## 4H-SiC (P63mc), B on C's site next to N on C's site, 4H polytype, charge 0, on the C site with 4 Si at 1.89 Å and the C site with 4 Si at 1.88 to 1.90 Å
r²SCAN results
remark: such values missed their lab check
initial-state C 1s binding-energy shift from the perfect crystal (mean over 2 atoms 3.4 Å from the defect's centre): 0.19 eV
initial-state C 1s binding-energy shift from the perfect crystal (one atom 3.8 Å from the defect's centre): 0.17 eV
initial-state C 1s binding-energy shift from the perfect crystal (mean over 2 atoms 4.0 Å from the defect's centre): 0.18 eV
initial-state C 1s binding-energy shift from the perfect crystal (mean over 2 atoms 4.4 Å from the defect's centre): 0.18 eV